Calculated properties

1. single gas-phase pair of neutral O and Ru atoms, projectile: O, target: Ru at rest, energy: lab frame, scattering: classical, potential: repulsive part, state: lowest found: scalar-relativistic r2SCAN (remark: not checked against measurements) nuclear stopping cross-section S$_n$(E) at E = 116 eV 66.8 eV Å², nuclear stopping cross-section S$_n$(E) at E = 347 eV 127 eV Å², nuclear stopping cross-section S$_n$(E) at E = 1158 eV 221 eV Å², nuclear stopping cross-section S$_n$(E) at E = 3475 eV 302 eV Å²
2. amorphous SiBCN with 8% H (modelled as Si28B24N54C8H10), reaction Si-C + HF → Si-F + H-C of one molecule with one Si-C bond, lowest found in a search over such bonds: rev-vdW-DF2 on r2SCAN+rVV10 geometries (remark: the same calculation in r2SCAN+rVV10 missed its lab check on reaction energies; the glass is a bond-switching model; this glass's gap and easiest reactions may be those of defects; the attacked bond doesn't fully break) overall reaction energy from the free gas molecule and guest-free glass to the product (negative if downhill) -3.35 eV
3. single gas-phase pair of neutral Ni and Rb atoms, lowest electronic state found, head-on collision, vs. center-of-mass energy: scalar-relativistic ωB97M-V (remark: not checked against measurements) minimum approach distance at an energy of 1 eV 1.959 Å, minimum approach distance at an energy of 3 eV 1.726 Å, minimum approach distance at an energy of 10 eV 1.490 Å, minimum approach distance at an energy of 30 eV 1.265 Å, minimum approach distance at an energy of 100 eV 1.012 Å, minimum approach distance at an energy of 300 eV 0.801 Å
4. H$_3$O⁺-mediated Si–O bond hydrolysis in Si(CH$_3$)(OH)$_2$–OSiH$_3$ (low-k SiCOH cluster model) in aqueous solution, associative pathway, 3 additional explicit waters, etchant concentration 1 mol/L: r2SCAN-D4/SMD//B3LYP-D4 (remark: this method missed its lab check; the change with temperature is unreliable; probably too high, as the hydronium must stay beside the bond) log10(k$_{Eyring}$/s⁻¹) per bond at 80 °C with 1 mol/L etchant -1.2, log10(k$_{Eyring}$/s⁻¹) per bond at 160 °C with 1 mol/L etchant -0.4
5. 2×1-reconstructed Si(100) with each dimer atom terminated by one H, reaction Si-H* + MoCl5 → Si-MoCl4* + HCl (ligand exchange on a hydrogen-ended surface), slab model with a 1.18 nm² lateral cell: HSE06-D3(BJ)//r2SCAN+rVV10 with a CCSD(T) cluster correction (remark: not checked against measurements) E$_{ads}$ of the unreacted molecule (negative = bound) -0.89 eV, reaction energy ΔE, separated reactants → adsorbed products (before desorption) -0.97 eV
6. gaseous CoO, name: cobalt monoxide: ωB97M-V//ωB97X-D3(BJ) (remark: a ground state's spin is unsure) Co 4s contribution to the orbital occupied by the extra electron at the optimized anion geometry 56 %, O 2p contribution to the orbital occupied by the extra electron at the optimized anion geometry 12 %, Co 3d contribution to the orbital occupied by the extra electron at the optimized anion geometry 5 %, residual weight of the relaxed anion's extra-electron orbital after projecting out the occupied free-atom shells 23 %, rms radius of the added electron's orbital at the anion equilibrium geometry 2.0 Å
7. dissociation of adsorbed SiCl$_3$I into SiCl$_2$I* and Cl* on Si-terminated NiSi$_2$(111): harmonic transition-state theory on RPBE//rev-vdW-DF2 (remark: the reactant is unbound in this method, so this means little) log10 of the forward rate constant in s⁻¹ at 200 °C 2.6, log10 of the forward rate constant in s⁻¹ at 300 °C 4.5, log10 of the forward rate constant in s⁻¹ at 400 °C 5.9
8. gaseous OsH2, name: osmium dihydride: ωB97M-V//ωB97X-D3(BJ) (remark: not checked against measurements) ionisation energy (vertical) 8.38 eV, adiabatic ionization energy (AIE) 8.33 eV, vertical electron affinity (VEA) 0.70 eV, adiabatic electron affinity 1.44 eV, VDE of the anion 2.11 eV
9. quartz (silicon(IV) oxide) (P3$_2$21, no. 154), rhenium on the silicon site (Re$_{Si}$), charge -1, spin 2, about C2 symmetry, nucleus: O with 1 Si at 1.58 Å and 1 Re at 1.97 Å, 1.97 Å from the atom with the most spin, mean of 2 alike: HSE (remark: the ground state is unsure) ¹⁷O A-tensor eigenvalue of smallest magnitude 0.55 MHz, ¹⁷O principal hyperfine coupling constant (middle by magnitude) -4.60 MHz, ¹⁷O HFC principal value A$_{ii}$ (greatest in magnitude) -9.38 MHz, core contribution to the ¹⁷O Fermi contact term 3.43 MHz
10. dissociation of adsorbed C$_2$H$_4$ into CH$_2$CH* and H* on Al-terminated RuAl(100): optB88-vdW//rev-vdW-DF2 (remark: the same calculation in rev-vdW-DF2 missed its lab check) activation energy from the adsorbed reactant 1.25 eV, apparent activation energy relative to the gas-phase reactant 0.24 eV
11. gas-phase reaction CF2Cl2 → CF2Cl + Cl: PBE0-D3(BJ) DH_298 (bond dissociation enthalpy) 329.3 kJ/mol, reaction entropy change at 298 K, 1 bar 150 J/(mol K)
12. gas-phase reaction SiH3(NEt2) → SiH4 + EtN=CHMe: r2SCAN-D4//PBE0-D3(BJ) (remark: not checked against measurements) enthalpy of activation at 298 K (one step) 274.2 kJ/mol
13. bare Ir(111) slab, Si atom (in ClSi; bonded to Cl, and to 3 Ir of the surface) of reacted SiCl2 (split into ClSi (on Ir) and Cl (on Ir)), surface coverage 0.98 nm⁻²: PBEsol ΔSCF on r2SCAN+rVV10 geometries (remark: not checked against measurements; other products may be lower) ΔBE(Si 2p3/2) vs. Si bonded to 2 Cl in gas-phase SiCl$_2$, after adding the work function Φ of the adsorbate-free surface -3.67 eV
14. SiH$_3$F on Si-terminated NbSi$_2$(10$\bar{1}$2): rev-vdW-DF2 (remark: this method missed its lab check; some starts fell apart, so it may be short-lived) surface binding energy of the adsorbate, E$_b$ (negative if bound) -1.00 eV, formation energy E$_f$ with respect to gaseous HF, SiH$_4$ and H$_2$ -2.10 eV
15. alpha-aluminum(III) oxide, diffusion of the C$_{O}$-V$_{O}$ complex, path: the lowest for long-range travel, charge -2: GGA-PBEsol (remark: not checked against measurements) migration barrier 4.49 eV
16. C substituting for O together with added H near the amorphous SiO$_2$/amorphous InGaZnO$_4$ interface (structural model 2), within non-crystalline SiO$_2$, 1.7 Å from interface no. 1: TASK (remark: one site in one model; the passivant doesn't stay bonded at the defect; includes a wider rearrangement of the stack; the same calculation in HSE06 missed its lab check) Fermi level above the amorphous InGaZnO$_4$ VBM at which charge states +3 and +1 have equal formation energy 0.15 eV